## CsAlTe2 [C2/c]
r2SCAN+rVV10 results
density: 4.41 g/cm³
energy above competing phases: -106 meV/atom
cohesive energy: 3.39 eV/atom